{"formula": "interstitial Zr atom in amorphous hydrogenated silicon nitride, a-SiN:H, containing 20 at.% H", "case": "charge 0, mean over cells' lowest sites", "xc": "PBEsol on r²SCAN geometries", "remark": "not checked against measurements; the glass is a bond-switching model; the guest binds to a flaw of the glass in some cells", "dissolution energy relative to bulk Zr [eV]": -0.64, "solution energy referenced to the isolated Zr atom [eV]": -7.43}
{"formula": "tetragonal TaTiN₂", "sg": "I4₁/amd", "case": "F trapped at a vacancy of Ta, F next to 6 N and 2 Ta and 1 Ti, one Ti atom moved from its own site to a site of Ta, including the vacancy's formation, F taken from HF with release of H2, removed Ta referred to the pure element", "xc": "RPBE on rescaled r²SCAN geometries", "remark": "not checked against measurements; the real crystal is probably full of vacancies, unlike this ideal one", "dissolution energy neglecting zero-point vibrations [eV]": 2.63, "solution energy including r2SCAN zero-point energy [eV]": 2.59}
{"formula": "cubic hafnium carbide", "sg": "Fm3̄m", "case": "substitutional iridium impurity at the carbon site", "xc": "DFT-r2SCAN", "remark": "not checked against measurements", "solution energy of Ir relative to bulk Ir and diamond [eV]": 5.50}
{"formula": "Zn_i in amorphous Zr₂Al₂O₇", "case": "charge +1, Fermi level at mid-gap, mean over cells' lowest sites", "xc": "DFT-r2SCAN", "remark": "not checked against measurements; a learned potential made the glass; charge or spin leaves the guest in some cells", "dissolution energy relative to bulk Zn [eV]": 1.12, "solution energy referenced to the isolated Zn atom [eV]": -0.35}